Simulation summary

With HSE06, we obtain for MoGa3 (space group P42/mnm, #136) a calculated widest DOS gap near the Fermi level E_F of 0.528 eV and a calculated energy gap between occupied and unoccupied states of 0.528 eV.

Calculations on Sc4RhPd2Au (space group R-3m) with r2SCAN yield a DOS within ~0.2 eV of E_F of 0.585 states/eV per atom.

With r²SCAN+rVV10, we obtain for hafnium substituting for iridium (HfIr) in IrN2 (space group P21/c, #14) (site fraction 1/16) a calculated widest DOS gap near the Fermi level E_F of 0.310 eV and a calculated energy gap between occupied and unoccupied states of 0.000 eV.

Calculations on phosphorus substituting for silicon (PSi) (site 3 of 5) in Ge3Si5 (space group P2/m, #10) (site fraction 1/20) with optB88-vdW (remark: doubtful: it includes the strain energy of another functional's geometry) yield a substitution energy E_sub of 0.37 eV.